First-principles data

Dissolved Ru in Ni2Si [Pnma] (rich limits set by the pure elements or spontaneous vacancies, ignoring other compounds) was studied in PBEsol on r²SCAN geometries (remark: the same calculation in r2SCAN missed its lab check), where its activation energy for Ni-vacancy-mediated diffusion at equilibrium under Ni-rich conditions, referenced to the most stable site equals 2.64 eV and its equilibrium activation energy for diffusion by the Ni vacancy mechanism, relative to its most stable site (Si-rich limit) equals 1.70 eV.

A Gd-on-Sn substitution in ordered inverse spinel Zn2SnO4 [P4122] was studied in HSE06 (remark: not checked against measurements), where its highest stable defect charge state equals 1 e and its lower end of the stable charge-state range equals -1 e.